Simulation summary

compound	space group	theory	result
GaPd₂Mg₂Sc₅	P4/mbm, #127	r2SCAN	Im ε_inter at ħω = 0.5 eV 76; Im ε_inter at ħω = 0.75 eV 48; Im ε_inter at ħω = 1 eV 33; Im ε_inter at ħω = 1.25 eV 21; Im ε_inter at ħω = 1.5 eV 18; Im ε_inter at ħω = 2 eV 16
SnAl₄Au₃Ac₂	P4̄m2, #115	r2SCAN	Im ε_inter at ħω = 0.5 eV 64; Im ε_inter at ħω = 0.75 eV 34; Im ε_inter at ħω = 1 eV 26; Im ε_inter at ħω = 1.25 eV 18; Im ε_inter at ħω = 1.5 eV 17; Im ε_inter at ħω = 2 eV 18
Ru₄CoZr₅	P4/mmm, #123	r2SCAN	Im ε_inter at ħω = 3 eV 20; Im ε_inter at ħω = 5 eV 14
CuNi₂Sr	R3m, #160	r2SCAN	Im ε_inter at ħω = 3 eV 8.3; Im ε_inter at ħω = 5 eV 3.7
Al₈Cu₄Dy	I4/mmm, #139	r2SCAN	Im ε_inter at ħω = 3 eV 22; Im ε_inter at ħω = 5 eV 6.5
ordered Sr₀.₂Ca₀.₈Sn₃	P4/mmm, #123	r2SCAN	Im ε_inter at ħω = 3 eV 6.1; Im ε_inter at ħω = 5 eV 5.0
YAg6Si2	P4/mmm	r2SCAN	Im ε_inter at ħω = 3 eV 8.5; Im ε_inter at ħω = 5 eV 5.9
In5Ga2Sn	P-1	r2SCAN	Im ε_inter at ħω = 0.5 eV 184; Im ε_inter at ħω = 0.75 eV 92; Im ε_inter at ħω = 1 eV 53; Im ε_inter at ħω = 1.25 eV 43; Im ε_inter at ħω = 1.5 eV 36; Im ε_inter at ħω = 2 eV 24